Calculated properties

Mo₂Nb₅Ta₅ in C2/m / r²SCAN / unscreened plasma energy of the conduction electrons: 6.22 eV / smallest eigenvalue of the unscreened plasma frequency tensor: 6.15 eV / position of the lowest plasmon resonance: 14.09 eV / localized surface plasmon resonance quality factor −ε1/ε2 at 633 nm: 0.14 / opaque-surface solar absorptance α_sol: 32 % / VLT (10 nm film): 24 %
barium zirconium borate in R3̄c / r²SCAN / K0: 98 GPa
SnGaPd₄Mn₂ in R3̄m / r²SCAN / m(Mn): 4.12 μ_B / m(Sn): -0.04 μ_B
Ta₆LiO₁₅ in Pmc2₁ / r²SCAN / mean net atomic charge of Li from Bader analysis: 0.91 e / mean net atomic charge of Ta from Bader analysis: 2.97 e / mean net atomic charge of O from Bader analysis: -1.25 e
B20 chromium monosilicide / r²SCAN + SOC / Cr orbital magnetic moment (spin quantization axis along [1 1̄ 1]): -0.005 μ_B / Cr orbital magnetic moment (spin quantization axis along [2 1 1̄]): -0.002 μ_B
In₆PdRhBa₂ in Immm / r²SCAN / imaginary part of the interband dielectric function at 3 eV: 10 / imaginary part of the interband dielectric function at 5 eV: 4.1
In₅AuLa in P4/mmm / r²SCAN / mean atomic volume: 25.6 A^3/atom
SnAuYb in Imm2 / r²SCAN (remark: metallic, and in good metals electrons carry most of the heat) / B/G ratio: 1.94 / longitudinal wave velocity: 3.25 km s⁻¹ / shear-wave speed cs: 1.80 km s⁻¹ / mean sound speed: 2.00 km s⁻¹ / θ_Debye: 208 K / minimum lattice thermal conductivity: 0.47 W/mK
CsCaBiO3 in P21/m / r²SCAN + SOC / spin splitting of the valence band: 0.00 meV / valence-band linear Rashba/Dresselhaus spin-splitting coefficient: 0.00 eV Å / spin-splitting energy ΔE (CB): 0.00 meV / CB spin-splitting coefficient α: 0.00 eV Å
CeK₂I₄Cl₂ in C2/m / r²SCAN+rVV10 / mean atomic volume: 38.4 A^3/atom
BiSn₂Ba in Cmcm / r²SCAN+rVV10 / occupation n_6s per Bi atom: 1.9 / bismuth 6s band centre (filled states only, Fermi level at zero): -10.87 eV / occupation n_6p per Bi atom: 3.5 / bismuth 6p band centre (filled states only, Fermi level at zero): -2.61 eV
Pr₂(C₂O₄)(HPO₃)₂·4H₂O in P1̄ / r²SCAN / hole effective mass at 5° from the c axis: 7.0 m_e